Calculations on the etch step *InF2 + HF(g) → *InF2-F + H (on 1 O), where F is shared with In and In (HF splitting its H-F bond; once the site has reacted with 2 HF) on pristine bixbyite In₂O₃(111) (1.78 nm² surface cell) with RPBE//r2SCAN+rVV10 (remark: not checked against measurements; an adsorbed atom ends beneath the surface; other bonds change too) yield an E_product,min − E_reactants for the same dissociation, product bonding not necessarily as written of -0.10 eV. With r2SCAN+rVV10, we obtain for the etch step *AlCl + HCl(g) → *AlCl-Cl + H (on 1 Cl) (HCl splitting its H-Cl bond; once the site has reacted with 1 HCl) on bare a-Al₂O₃ (one Al whose initial neighbour distances are O 1.71, O 1.79, O 1.82, Cl 2.11 Å, in a 1.11 nm² cell) (remark: not checked against measurements; one patch of a glass that a learned potential made; other bonds change too) an E_product,min − E_reactants for the same dissociation, product bonding not necessarily as written of -0.98 eV. Calculations on the etch step *HfF2 + HF(g) → *HfF2-F + H (on 1 O), where F is shared with Hf (HF splitting its H-F bond; once the site has reacted with 2 HF) on bare monoclinic HfO2(001) (1.06 nm² cell) with rev-vdW-DF2//r2SCAN+rVV10 (remark: not checked against measurements; other bonds change too; the surface is metastable, as it has a lower form) yield an overall reaction energy of the same dissociative step from non-interacting reactants to the most stable final state found (which may not be bonded as written) of -1.40 eV. Calculations on the etch step HF(g) → F (on 3 Zn) + H (on 1 O), with the surface's O-Zn parted (HF splitting its H-F bond, starting over Zn and O) on fluorinated wurtzite ZnO(101̄0) slab with 11.9 F per nm² of surface (1.34 nm² surface cell) with r2SCAN+rVV10 (remark: not checked against measurements; other bonds change too; the surface is metastable, as it has a lower form) yield an E_product,min − E_reactants for the same dissociation, product bonding not necessarily as written of -1.30 eV.